- Ca3In12Sn (space group P4/mmm), cadmium substituting for indium (CdIn) (site 1 of 5), on 1 of 24 sublattice sites: r²SCAN+SOC density of states within about 0.4 eV of the Fermi energy 0.446 states/eV per atom
- SrCuGe (space group P4/nmm), neutral Ge interstitial, 24-atom cell: DFT-r2SCAN density of states within about 0.4 eV of the Fermi energy 0.384 states/eV per atom
- Sc4InGaN2 (space group P-6m2), Se substituting for N, 1 in 8: DFT (LDA) density of states within about 0.4 eV of the Fermi energy 0.512 states/eV per atom
- Fe6Co3PtNi2 (space group P4/mmm), Pd substituting for Ni, 25% Pd: DFT-r2SCAN density of states within about 0.4 eV of the Fermi energy 0.627 states/eV per atom, spin polarization near E_F -58.92 %, net spin magnetisation per cell 48.85 μ_B, largest atomic spin magnetic moment 3.049 μ_B
- Nb2GaC (space group R-3m), neutral Nb vacancy, 28-atom cell: DFT-r2SCAN density of states within about 0.4 eV of the Fermi energy 0.399 states/eV per atom
- ZrPtIn (space group F-43m), cobalt substituting for platinum (CoPt), on 1 of 8 sublattice sites: DFT-r2SCAN (remark: doubtful: the average over energy may be far from the value at the Fermi level itself, and can even change the other way) density of states within about 0.4 eV of the Fermi energy 1.193 states/eV per atom
- Nb (space group P63/mmc), molybdenum substitutional (MoNb) (16-fold site), on 1 of 36 sublattice sites: DFT-r2SCAN density of states within about 0.4 eV of the Fermi energy 0.764 states/eV per atom
- Zr6Zn5In (space group Immm): DFT-r2SCAN density of states within about 0.4 eV of the Fermi energy 0.624 states/eV per atom